Computed values

Formula  System  Functional  Remark  Smallest distance between an sulfur atom and any ruthenium atom [angstrom]  Q_Bader of solute S [e]  GB expansion along the plane normal, referenced to the clean GB [angstrom]
S impurity in the Σ = 7 (0001) twist grain boundary of hcp ruthenium  taking the place of ruthenium atoms, 2.26 solute atoms per square nanometre  r²SCAN  the solute changed the boundary's structure  2.29  -0.57  -0.02